## Al4Pt2Ti(11-20) (space group R-3m), 10.7 Å thick
r²SCAN results
remark: doubtful
surface energy σ: 1.64 J m⁻²

## FeRu2V5 (space group I4/mmm)
HISS results
density of electronic states g(E) within roughly 0.2 eV on either side of the Fermi level: 0.406 states/eV per atom

## Ir4Fe11Mn (space group Pm-3m)
PBEsol results
density of electronic states g(E) within roughly 0.4 eV on either side of the Fermi level: 0.905 states/eV per atom
spin polarization P close to the Fermi level: 12.69 %
max. atomic spin moment ms: 2.681 μ_B
Fe3Ir–Mn3Ir mixing energy (Fm-3m endmembers as reference): 19.39 meV/atom

## AgAu5Pd2 (space group Pbam), Va_Au^{0} (site 2 of 3), 32-atom simulation cell
BEEF-vdW results
density of electronic states g(E) within roughly 0.4 eV on either side of the Fermi level: 0.355 states/eV per atom

## Ga4Ir4Sr3 (space group I-42m), Sn_Ga, 1 out of 12
r²SCAN+SOC results
density of electronic states g(E) within roughly 0.4 eV on either side of the Fermi level: 0.511 states/eV per atom

## NaH (space group Fm-3m)
HSE06@PBE results
calculated E_gap: 4.85 eV

## Zr2Pt3Se10 (space group C2/m), sheet, 1 layer
LDA results
orientationally averaged effective hole mass (harmonic average): 0.228 m_e

## Al2Au2U (space group Cmme)
HSE06 results
remark: not the ground state; doubtful: it includes the strain energy of another functional's geometry
E_f: -0.63 eV/atom